Simulation summary

formula & symmetry & functional & result \\
\hline
EuPdTeO6 & P312 & r2SCAN meta-GGA & real dielectric function ε1(633 nm) 5.2; imaginary part of the relative permittivity at 633 nm 0.18 \\
Rb2Ag2ThSe4 & #12 & HSE06 hybrid DFT & calculated band-gap energy 1.9 eV \\
Sc3Pd4Al & I4/mmm & r2SCAN meta-GGA & reflectance (λ = 450 nm) 28 %; reflectance (λ = 550 nm) 35 %; reflectance (λ = 633 nm) 60 %; reflectance (λ = 650 nm) 65 % \\
C6H10EuN3O11P2 & #15 & r2SCAN+rVV10 & P 3p orbital occupancy per atom 1.3; mean energy of the filled phosphorus 3p states measured from the valence band edge -5.25 eV; O 2p orbital occupancy per atom 4.8; mean energy of the filled oxygen 2p states measured from the valence band edge -3.03 eV; N 2p orbital occupancy per atom 2.6; mean energy of the filled nitrogen 2p states measured from the valence band edge -5.47 eV \\
FeAl2F9 & #164 & r2SCAN+U & slope of ln(magnetic moment) vs. ln(volume) 0.01; bulk modulus −V(∂P/∂V) 128 GPa \\
Sr3Ni4Sn4 & I-43m & r2SCAN meta-GGA & site-resolved magnetic moment (Sr) 0.03 Bohr magnetons; site-resolved magnetic moment (Ni) 0.41 Bohr magnetons \\
Ba2Pd5Sb4 & #69 & r2SCAN+rVV10 & barium electric field gradient (Vzz) 8.18 ×10²¹ V/m²; quadrupole asymmetry parameter for barium 0.29; magnitude of e²qQ/h at the Ba site 46.7 MHz; position of the highest-frequency peak in the barium NQR spectrum 23.7 MHz; antimony electric field gradient (Vzz) 10.0 ×10²¹ V/m²; quadrupole asymmetry parameter for antimony 0.90 \\
NaCrF6 & #62 & HSE06 hybrid DFT & maximum absolute local magnetic moment on Cr (atomic-sphere integration) 0.84 Bohr magnetons \\